crystal	space group	case	functional	γ_surf [J/m2]
WN₂ (tungsten dinitride)	P6₃/mmc	(112̄0)-oriented surface, film thickness 5.9 Å	PBE	3.25